Calculated properties

[r²SCAN+D4] Cd3BaTe4 [P4/mmm, no. 123]: density of states within about 0.2 eV of the Fermi level = 0.393 states/eV per atom
[PBEsol] ZnAl6SiN8 [P-42m]: long-wavelength refractive index (mean over directions) = 2.218, birefringence (extraordinary less ordinary index) = 0.024
[RS-DDH] rock-salt MgSe [Fm-3m], -1% uniaxial strain along [111]: computed band gap = 2.71 eV [experimental value: unstrained MgSe (zinc blende, F-43m): band gap 4.05 eV (300 K)]
[rVV10] AlCl3 [R-3, no. 148], pressurized to 1.5 GPa: lowest optical phonon at the zone centre (negative if imaginary) = 121.4 cm⁻¹